DFT results

- a-InGaZnO (In:Ga:Zn = 1:1:2), Zn atom (bonded to 4 O at 1.95 to 2.03 Å), defect-free, quenched sample 4: r2SCAN with semicore states (remark: such values missed their lab check; a learned potential made the glass) electric quadrupole interaction constant C_Q(⁶⁷Zn) 13.2 MHz
- hydrogen-passivated germanium (110) surface outside the reaction site, reaction SiH2Cl2(g) → SiH2Cl* + Cl* (dissociative adsorption) at two bonded surface atoms (bare Ge and bare Ge), 1.36 nm² cell: HSE06-D3(BJ)//r2SCAN+rVV10 (remark: r2SCAN+rVV10 missed its lab check on barriers) forward reaction barrier from the adsorbed state 0.43 eV, apparent activation energy (TS relative to the separated reactants) -0.07 eV, backward reaction barrier 1.72 eV, overall energy barrier (largest rise from any state to a later one) 0.43 eV
- gas-phase dissociative electron attachment e⁻ + SnMe3(OSiH3) → SnMe3 + SiH3O⁻: r2SCAN-D4//ωB97X-D3(BJ) (remark: not checked against measurements) thermodynamic threshold energy at 0 K 1.08 eV
- cubic In2O3, N_i center, charge +3, C2 symmetry, local vibrational mode: the 2nd highest of 3, an asymmetric O-N-O stretch: r2SCAN kinetic energy distribution (KED) fraction for the N atom in the defect 0.62, mode kinetic energy fraction on O at 1.27 Å from the defect N atom (higher value of 2 such neighbors) 0.19, fraction of the mode's kinetic energy on an O atom 1.27 Å from the defect's N (smaller fraction of 2 such atoms) 0.18, angle of the mode eigenvector to a ⟨110⟩ axis at the defect's nitrogen atom 15 degrees
- a-InGaZnO (In:Ga:Zn = 10:1:1), O atom (neighbours Ga at 1.89 Å (which has 4 O), Zn at 2.17 Å (4 O), In at 2.18 Å (5 O), In at 2.32 Å (5 O); 2.42 Å from the defect) at an O vacancy (charge +2; the missing O was bonded to 2 In, 1 Ga and 1 Zn; nearest metals Zn at 1.9 Å, In at 2.3 Å, In at 2.5 Å, Ga at 2.5 Å and Ga at 3.6 Å): LAK with a full core hole on r2SCAN geometries (remark: such values missed their lab check; a learned potential made the glass) shift in the O K-edge absorption threshold with respect to the same atom without the defect 0.00 eV, centre-of-gravity shift of the O K-edge absorption spectrum with respect to the same atom in the defect-free cell -0.34 eV
- otherwise H-covered 4H-SiC(000-1), reaction H(g) + CH3* → CH2* + H2(g) (abstraction by a radical) at a surface C atom, a neighbouring C bears H, 0.98 nm² cell: ωB97M-V//r2SCAN+rVV10 (remark: not checked against measurements) binding energy before reaction (negative if bound) 0.04 eV, energy of the separated products relative to the separated reactants -0.25 eV, reaction energy excluding product desorption (separated reactants to adsorbed products) -0.31 eV, desorption energy of the volatile product 0.06 eV
- Mo(110) (clean surface), surface Mo atom (bonded to 10 Mo, and to N and Sn of the adsorbate; 0.2 Å above the adsorbate-free surface's top heavy atom; one of 2 alike) beside intact adsorbed Sn(NMe2)4, coverage 0.89 per nm²: PBEsol ΔSCF on r2SCAN+rVV10 geometries (remark: its lab check passed, but had no case like this; at best metastable, as a reacted form is lower) Mo 3d5/2 XPS peak position on a Fermi-referenced binding-energy scale calibrated with one measured line 227.84 eV, ΔBE(Mo 3d5/2) vs. the substrate peak -0.05 eV
- β-Si3N4 in P63/m, hexagonal, P_Si-P_Si pair, charge 0, atom: P with 4 N at 1.54 to 1.70 Å, part of the defect: r2SCAN ground-state partial charge on phosphorus from Bader analysis 3.44 e
- AuTe2I in Pmma, orthorhombic, r2SCAN structure, axes b < c < a: r2SCAN+SOC + Boltzmann transport with a constant relaxation time (remark: the same calculation in r2SCAN missed its lab check on Hall coefficients for a constant mean free path; without dispersion, so weakly bound layers or chains may lie too far apart; its Fermi surface is small, so slight doping could change this greatly; so anisotropic that a polycrystal's value can lie far from the mean) low-field Hall coefficient R0 for H ∥ a at T = 295 K 80.6 ×10⁻¹⁰ m³/C, 295 K ordinary Hall coeff. (low field, B along b, − for electrons, + for holes) -391 ×10⁻¹⁰ m³/C, RH (ordinary, B → 0, B ∥ c, T = 295 K, negative if electron-like) -88.9 ×10⁻¹⁰ m³/C, direction-averaged ordinary low-field Hall coefficient RH at 295 K (negative for electrons) -133 ×10⁻¹⁰ m³/C
- low-density a-InGaZnO4 (ρ = 5.24 g/cm³), Ga atom (bonded to 4 O; 3.79 Å from the defect) at interstitial H (charge -1; as a hydroxyl; nearest metals Zn at 2.5 Å, In at 2.7 Å, In at 2.7 Å, Zn at 3.1 Å and In at 3.3 Å): r2SCAN (remark: not checked against measurements; a learned potential made the glass; it may ionize in a larger cell; metals trap two of the electrons, and in HSE06 such forms are almost never as stable as charge +1; includes a lasting rearrangement of the glass; without the cell's charged background, about 0.2 eV higher per unit of positive charge; with the core hole its sign may differ) Ga 1s binding energy shift in the initial-state approximation, relative to the Ga mean in the pristine film 0.21 eV, initial-state contribution to the Ga 1s binding energy shift, referenced to the same atom with no defect present 0.14 eV
- complexation of aqueous Ti(OH)4(H2O)2 by C2H5NO2 to form Ti(C2H4NO2)(OH)3(H2O) plus 2 H2O, ligand, in any protonation state: glycinate: ωB97M-V/SMD//B3LYP-D4 with 12 explicit outer waters (remark: not checked against measurements, and ωB97M-V/SMD's mean absolute error on binding constants is 1.8 log units) log10 equilibrium constant (25 °C) 7.4, standard Gibbs energy of reaction (ΔrG°) at 25 °C -42.0 kJ/mol
- gas-phase dissociative ionization e⁻ + Zr(iPr)Cl3 → Zr(iPr)Cl2 + Cl⁺ + 2 e⁻: PBE0-D3(BJ)//ωB97X-D3(BJ) (remark: not checked against measurements) thermodynamic threshold energy at 0 K 17.99 eV
- acetic acid adsorbed on Si(100)-(2×1), with one NH2 and one H on each dimer, and every NH2 on the same side of the row, coverage 0.85 per nm², intact: ωB97M-V//r2SCAN+rVV10 (remark: not checked against measurements; at best metastable, as a reacted form is lower in r2SCAN+rVV10) adsorption energy, negative when adsorption is favourable -0.71 eV
- aluminum-doped o-HfO2 (Pbcn), dopant content 6.25% of cation sites, compensating oxygen-vacancy content 1.56% of oxygen sites, stress-free, one quasi-random Hf30Al2O63 cell: r2SCAN+rVV10 (remark: not checked against measurements) calculated band-gap energy (counting any defect levels) 4.29 eV
- gas-phase reaction SiMe3(NMe2) + HF → SiMe2F(NMe2) + CH4: PBE0-D3(BJ) reaction enthalpy ΔHr at T = 298 K -154.0 kJ/mol, reaction entropy at 298 K and 1 bar -5 J/(mol K)
- alpha-Al2O3 in R-3c, C on Al's site next to a vacancy of Al, charge -2, C3 symmetry: r2SCAN interatomic distance d_C–O from the defect C, averaged over 3 adjacent O atoms 1.289 angstrom, total spin magnetic moment 0 Bohr magnetons
- a-InGaZnO (In:Ga:Zn = 3:2:1), In atom (neighbours O at 2.11, 2.13, 2.15, 2.21, 2.22 and 2.37 Å; nearest metal Ga at 3.05 Å; 4.21 Å from the defect) at interstitial H (charge 0; as H on metal; nearest metals Zn at 1.7 Å, Ga at 2.5 Å, In at 2.8 Å, Ga at 2.9 Å and In at 2.9 Å): HSE06 on r2SCAN geometries (remark: a learned potential made the glass; this form is never the stable one in HSE06) spin-up minus spin-down s-electron count in the atomic PAW sphere -0.002 electrons, spin-up minus spin-down p occupancy of the atom's PAW sphere -0.001 electrons, d-projected spin population within the atomic PAW sphere 0.001 electrons
- OH-terminated α-cristobalite SiO2(101) (single silanols, 4.9 OH/nm²), reaction O-[C3H9Si]* + Ru(EtCp)2 → O-Ru(EtCp)* + [C3H9Si]EtCp (Ru(EtCp)2 = bis(ethylcyclopentadienyl)ruthenium) at a full inhibitor layer of (dimethylamino)trimethylsilane (bound by SiMe3(NMe2) + H* → SiC3H9* + C2H7N; 2.5 per nm²), 1.63 nm² cell, gas at 10 Pa: transition-state theory on optB88-vdW//r2SCAN+rVV10 (remark: not checked against measurements; from a constrained structure, not a true saddle; the final products' energy is unknown; with estimated vibrations) base-10 logarithm of the per-site net rate in s⁻¹ at 150 °C, assuming no competing reactions -55.6, base-10 logarithm of the per-site net rate in s⁻¹ at 250 °C, assuming no competing reactions -45.6, base-10 logarithm of the per-site net rate in s⁻¹ at 350 °C, assuming no competing reactions -38.8
- thermal atomic layer deposition of Rh on Rh(111) using [RhCl(CO)2]2 and O2, doses: 10 Pa for 2 s then 100 Pa for 10 s, with 5 s purges: a mean-field microkinetic model on r2SCAN+rVV10//rev-vdW-DF2 (worse than guessing on published processes) (remark: this model missed its lab check; the model has no sink for the precursor's carbon, so any that stays limits growth; no sign that the precursor is stable; the slab's lower magnetic state isn't used) upper bound of the ALD temperature window, 50–400 °C scan 325 °C
- gas-phase reaction SiHCl3 + HCl → SiCl4 + H2: ωB97M-V//ωB97X-D3(BJ) (remark: this method missed its lab check on activation energies) activation enthalpy ΔH‡ at 298 K for the singlet pathway from isolated reactants 177.0 kJ/mol
- atomic O adsorbed on bare InAs(110), coverage 0.64 per nm²: r2SCAN+rVV10 (remark: a bond of the surface opens) Bader charge on the adsorbate (net, positive for electron loss) -1.19 e, change in vacuum level on adsorption 0.08 eV, modulus of the adsorbate's Hirshfeld-projected spin magnetic moment 0.00 Bohr magnetons
- the reaction Rh(PF3)* → Rh* + PF3* on Si-terminated MnP-type RhSi(011) (axes b < a < c): rev-vdW-DF2 length of the breaking Rh-P bond in the transition state 3.70 angstrom, magnitude of the imaginary frequency at the transition state in the rigid-slab approximation 60 cm-1, Q_ads^TS (Bader, net) -0.73 e, ZPVE correction to the forward barrier height -0.03 eV
- C2F5⁻ + Cl dissociation channel of electron attachment to an isolated C2F5Cl molecule, parent molecule: chloropentafluoroethane: ωB97M-V//ωB97X-D3(BJ) (remark: not checked against measurements) thermodynamic threshold energy at 0 K 1.72 eV
- W at the coincidence interface of Ru(0001) with TiN(001), one solute atom per 1.01 nm², matched at 16:11 surface cells, rotated by 4.3°, TiN strained by 3.1% and -0.2%: PBEsol (remark: the same calculation in r2SCAN missed its lab check; an idealized interface, with no sites tried inside the TiN) Rice-Wang change in work of separation per solute atom, solute on the Ru fracture surface (negative if embrittling) -0.04 eV
- bare m-ZrO2(-111), etch step PF3(g) → F (on 1 Zr) + PF2 (on 1 O and 2 Zr) (PF3 breaking its P-F bond), 1.33 nm² cell: HSE06-D3(BJ)//r2SCAN+rVV10 (remark: not checked against measurements; the path starts from an adduct; the saddle covers only a later part of the step; the saddle covers only part of the step) ΔE‡_rev 0.09 eV
- the reaction CHNH* → HCN* + H* on Mo/Si-terminated tetragonal MoSi2(110): r2SCAN+rVV10//rev-vdW-DF2 (remark: the same calculation in rev-vdW-DF2 missed its lab check) barrier height from the adsorbed reactant to the transition state 1.43 eV
- Ru in P63/mmc, hexagonal, Pt on Ru's site at the basal ⟨a⟩ edge dislocation, Burgers vector 1/3⟨11-20⟩, line along ⟨1-100⟩, glide plane (0001), one defect per 9.3 Å of line: PBEsol Pt nearest-neighbour distance at the dislocation core 2.58 angstrom, Löwdin charge on Pt at the dislocation core 0.25 e, distance from the dislocation core center to the most stable site 1.8 angstrom, ΔV/V (Voronoi) of its most favorable site in the clean core 8.9 %
- Ti(HCl)(NH)* formation from Ti(NH2)Cl* on N/Ti-terminated TiN(100): rev-vdW-DF2 length of the breaking N-H bond in the transition state 3.09 angstrom, forming Cl-H bond distance at the TS 1.31 angstrom, magnitude of the imaginary frequency at the transition state in the rigid-slab approximation 51 cm-1, Q_ads^TS (Bader, net) 0.15 e, ZPVE correction to the forward barrier height -0.19 eV
- monoclinic HfO2 in P21/c, monoclinic, Al_Hf center, charge -1, C1 symmetry: RPBE at r2SCAN's lattice interatomic distance d_Al–O from the defect Al, averaged over 2 adjacent O atoms 1.904 angstrom
- OH adlayer on the Si-terminated NbSi2(10-12) surface, 1.53 nm² cell: rev-vdW-DF2 (remark: lies above a mixture of thinner and denser layers in rev-vdW-DF2) WF at 5.9 per nm² 4.03 eV, mean Bader partial charge summed over each adsorbate, at 5.9 adsorbates per square nanometer -0.80 e
- tetragonal (P42/nmc) Hf0.5Zr0.5O2 with Y on 18.8% of the cation sites and compensating vacancies on 4.69% of the O sites, stress-free, one quasi-random Hf13Zr13Y6O61 cell: r2SCAN+rVV10 (remark: the tetragonal cell is distorted, and is tetragonal only on average; nearer to cubic than to tetragonal) mean Bader charge on Y atoms 2.26 e, mean Bader charge on Hf atoms 2.73 e, mean Bader charge on Zr atoms 2.69 e, mean Bader charge on O atoms -1.38 e
- gas-phase reaction CH3N(CH3)CHCHN(CH3)CH3 → 2 CH3N(CH)CH3: r2SCAN-D4//PBE0-D3(BJ) (remark: not checked against measurements) reaction enthalpy ΔrH at T = 298 K 376.1 kJ/mol